complex of one oxygen vacancy and one added nitrogen atom near the boundary between an amorphous Al2O3 film and bixbyite-phase In2O3(001), in bixbyite In2O3, 0.0 Å from interface 1
functional: HSE
remark: one site in one model; includes a wider rearrangement of the stack; this method missed its lab check
E_V-referenced ε(+3/+2) of bixbyite In2O3: 1.45 eV
E_V-referenced ε(+3/0) of bixbyite In2O3: 1.52 eV
E_V-referenced ε(+2/0) of bixbyite In2O3: 1.55 eV